Computed values

Task: estimate the r²SCAN result for ZnBe3Mo4N8 in Pm.
Answer: net magnetic moment μ 0.00 Bohr magnetons per atom

Task: estimate the r²SCAN result for Pt<sub>2</sub>Fe in I4/mmm, no. 139.
Answer: net magnetic moment μ 1.30 Bohr magnetons per atom

Task: estimate the r²SCAN result for Mn2FeRu in I4/mmm.
Answer: net magnetic moment μ 0.00 Bohr magnetons per atom

Q: What does r²SCAN give for PtNi<sub>2</sub>Fe<sub>4</sub> in P2/m, no. 10?
A: The net magnetic moment μ is 1.92 Bohr magnetons per atom.

Q: What does r²SCAN+rVV10 give for OsSbTe in P2<sub>1</sub>/c, no. 14?
A: The net magnetic moment μ is 0.00 Bohr magnetons per atom.

Task: estimate the r²SCAN result for MoWN<sub>4</sub> in P-6m2, no. 187.
Answer: net magnetic moment μ 0.00 Bohr magnetons per atom

Q: What does r²SCANh give for Co<sub>2</sub>BaO<sub>3</sub> in Fdd2, no. 43?
A: The net magnetic moment μ is 0.00 Bohr magnetons per atom.

Task: estimate the r²SCAN result for GeW2O6 in P42/mnm.
Answer: net magnetic moment μ 0.00 Bohr magnetons per atom

Task: estimate the r²SCAN result for Fe<sub>2</sub>HfLa in Pmm2, no. 25 (remark: the magnetic order is undecided).
Answer: net magnetic moment μ 0.95 Bohr magnetons per atom

Q: What does r²SCAN give for TiZrGe<sub>2</sub>N<sub>5</sub> in P2<sub>1</sub>/m, no. 11?
A: The net magnetic moment μ is 0.00 Bohr magnetons per atom.

Task: estimate the r²SCAN result for SrRu2O4 in I41md.
Answer: net magnetic moment μ 0.00 Bohr magnetons per atom

Q: What does r²SCAN+rVV10 give for HfNi4As4 in P-6m2?
A: The net magnetic moment μ is 0.00 Bohr magnetons per atom.

Q: What does PBEsol give for CrNa<sub>2</sub>N<sub>2</sub> in Ibam, no. 72 (remark: the magnetic order is undecided)?
A: The net magnetic moment μ is 0.08 Bohr magnetons per atom.

Task: estimate the r²SCAN result for Li<sub>3</sub>Te<sub>2</sub> in C2, no. 5.
Answer: net magnetic moment μ 0.00 Bohr magnetons per atom

Task: estimate the r²SCAN result for half-Heusler IrHfAs.
Answer: net magnetic moment μ 0.00 Bohr magnetons per atom

Q: What does r²SCAN give for MoCa in Cmcm, no. 63?
A: The net magnetic moment μ is 0.01 Bohr magnetons per atom.

Q: What does r²SCAN+rVV10 give for SbB2CO6 in P-1?
A: The net magnetic moment μ is 0.00 Bohr magnetons per atom.

Q: What does r²SCAN give for Ga<sub>2</sub>Zn<sub>2</sub>O<sub>5</sub> in I4/mmm, no. 139?
A: The net magnetic moment μ is 0.00 Bohr magnetons per atom.

Q: What does r²SCAN+rVV10 give for Mn<sub>2</sub>Y<sub>2</sub>Te<sub>5</sub> in R-3m, no. 166?
A: The net magnetic moment μ is 0.00 Bohr magnetons per atom.

Q: What does r²SCAN+rVV10 give for PbHgPd<sub>2</sub> in Fm-3m, no. 225?
A: The net magnetic moment μ is 0.00 Bohr magnetons per atom.

Task: estimate the r²SCAN+U result for Mn<sub>20</sub>Li<sub>7</sub>O<sub>40</sub> in P1, no. 1.
Answer: net magnetic moment μ 0.00 Bohr magnetons per atom

Task: estimate the r²SCAN result for WAlAuO<sub>6</sub> in Pbcm, no. 57.
Answer: net magnetic moment μ 0.00 Bohr magnetons per atom

Task: estimate the r²SCAN+rVV10 result for Mn2VS4 in I4/mmm.
Answer: net magnetic moment μ 0.00 Bohr magnetons per atom

Task: estimate the r²SCAN+U result for Cu5FeSc4Al2O13 in P-6m2.
Answer: net magnetic moment μ 0.00 Bohr magnetons per atom

Q: What does r²SCAN give for CaSnC<sub>2</sub>O<sub>6</sub> in Pbca, no. 61?
A: The net magnetic moment μ is 0.00 Bohr magnetons per atom.

Task: estimate the r²SCAN+rVV10 result for TiY<sub>4</sub>F<sub>16</sub> in P-1, no. 2.
Answer: net magnetic moment μ 0.00 Bohr magnetons per atom

Task: estimate the r²SCAN result for HfAg<sub>3</sub>Cs<sub>2</sub>F<sub>12</sub> in C2, no. 5.
Answer: net magnetic moment μ 0.00 Bohr magnetons per atom

Q: What does r²SCAN give for SnAl<sub>2</sub>Si<sub>2</sub> in Pmm2, no. 25?
A: The net magnetic moment μ is 0.00 Bohr magnetons per atom.

Task: estimate the r²SCAN+rVV10 result for Au<sub>2</sub>SbO<sub>3</sub> in P-1, no. 2 (remark: the magnetic order is undecided).
Answer: net magnetic moment μ 0.01 Bohr magnetons per atom

Q: What does r²SCAN+U+rVV10 give for PdCu<sub>2</sub>O<sub>3</sub> in Cccm, no. 66?
A: The net magnetic moment μ is 0.00 Bohr magnetons per atom.

Task: estimate the PBEsol result for Ga<sub>2</sub>ZnS<sub>4</sub> in Fd-3m, no. 227.
Answer: net magnetic moment μ 0.00 Bohr magnetons per atom

Task: estimate the r²SCAN+rVV10 result for AlCuBi<sub>2</sub>S<sub>5</sub> in Cmc2<sub>1</sub>, no. 36.
Answer: net magnetic moment μ 0.00 Bohr magnetons per atom